Simulation summary

With r2SCAN on r2SCAN+rVV10 geometries, we obtain for a surface Ge atom (bonded to 3 Ge, and to C of the adsorbate; 0.6 Å below the adsorbate-free surface's top heavy atom) beside intact adsorbed pyrrole on clean Ge(100)-p(2×2) with buckled dimers (coverage 0.78 × 10¹⁴ cm⁻²) a ground-state partial charge on Ge from Bader analysis of 0.18 e and a Bader charge of Ge with the core hole (hole charge included) of -0.06 e.